Computed values

At the r²SCAN level, Al in the symmetric tilt Σ3(112)/[1$\bar{1}$0] GB of fcc Cu (substitutional at a Cu site 2.0 Å from the GB plane, one solute per 0.63 nm²) (remark: this method missed its lab check) shows a segregation energy ΔE$_{seg}$ from a bulk Cu substitutional site (negative if bound) of 0.04 eV.